formula & space group & system & method & remark & result \\
\hline
B3N2P & I-4m2 & at 10 GPa & DFT (r2SCAN) & - & calculated smallest direct gap 1.911 eV \\
PbSnSr2Si & Pm, #6 & (010)-plane biaxial strain: +2.4% & DFT (r2SCAN) & - & density of states within about 0.2 eV of the Fermi level 0.430 states/eV per atom; energy relative to the unstrained cell 9.751 meV/atom; mean in-plane stress, positive in tension 1.852 GPa \\
In6N5As & P31m, #157 & - & HISS & - & calculated band gap 0.9 eV \\
GeSn3 & Cmme & - & hybrid DFT (HSE06) & - & density of states within about 0.4 eV of the Fermi level 0.077 states/eV per atom \\
Mg4Au & I4/mmm, #139 & - & hybrid DFT (HSE06) & doubtful: it relaxed to a cell whose proportions differ from the given one's by over 8% & formation energy -0.2 eV/atom \\
NiAsS4 & C2/m, #12 & - & DFT (LDA) & - & lowest optical phonon at the zone centre (negative if imaginary) 134.3 cm⁻¹ \\
AlInPAs & R3m, #160 & (0001) biaxial strain, ε∥ = +1%, ε⊥ = 0 & N12 & - & energy relative to the unstrained cell 2.467 meV/atom; mean in-plane stress, positive in tension 1.707 GPa \\
corundum-type Ga2O3 & - & (10-10)-plane biaxial strain: +3% & optB88-vdW & - & energy relative to the unstrained cell 17.79 meV/atom; mean in-plane stress, positive in tension 8.885 GPa \\
HgLi4N2 & R-3m, #166 & - & DFT-PBEsol & - & volume 11 Å³/atom \\
PtCu2Fe & P4/mmm, #123 & - & hybrid DFT (HSE06) & - & calculated band gap 0.0 eV \\
Cd4MgSe5 & R3m, #160 & (0001) biaxial strain, ε∥ = +2.4%, ε⊥ = 0 & DFT (LDA) & - & calculated band gap 0.5 eV \\
GaScN2 & Pmc21, #26 & using the ScAlN2 cell parameters & RS-DDH & - & calculated smallest direct gap 2.640 eV \\
ZnPdCa2P2 & P-6m2, #187 & - & MACE-MPA-0 (machine-learned potential) & - & volume 20 Å³/atom \\
In2CdGeO6 & R3, #146 & - & rMS-RPBEl & - & formation energy -1.3 eV/atom \\
Cu3Mo & Pmmn, #59 & - & AM05 & doubtful: it includes the strain energy of another functional's geometry & formation energy 0.3 eV/atom \\
MgSnSe2 & P63mc, #186 & - & hybrid DFT (HSE06) & - & calculated band gap 1.5 eV \\
Ga3InS4Te2 & Cm, #8 & - & DFT (r2SCAN) & - & mean electronic relative permittivity 5.735; long-wavelength refractive index (mean over directions) 2.395 \\
Mg2CaP2 & P-3m1, #164 & - & MN15-L & - & mean electron effective mass 0.45 m_e \\
ZnHgCd2S4 & Cm, #8 & - & PET-OMat-S (machine-learned potential) & - & formation energy -0.5 eV/atom \\
CdSiN2 & I-42d, #122 & - & hybrid DFT (HSE06) & - & calculated band gap 2.9 eV \\
Al2In2P3Sb & Pmm2, #25 & - & DFT (r2SCAN) & - & formation energy -0.4 eV/atom \\
TiLi2RbCsSe4 & P2, #3 & - & DFT-PBEsol & - & mean electron effective mass 1.77 m_e \\
Pt3Ir6ZrHf2 & C2/m, #12 & - & SCAN+rVV10 & - & density of states within about 0.4 eV of the Fermi level 0.388 states/eV per atom; energy of mixing from ZrIr2Pt and HfIr2Pt in the P4/mmm structure 0.872 meV/atom \\
Li4Rb2KCsTe4 & I4mm, #107 & (001)-plane biaxial strain: -0.75% & DFT (r2SCAN) & - & energy relative to the unstrained cell 0.397 meV/atom; mean in-plane stress, positive in tension -0.259 GPa \\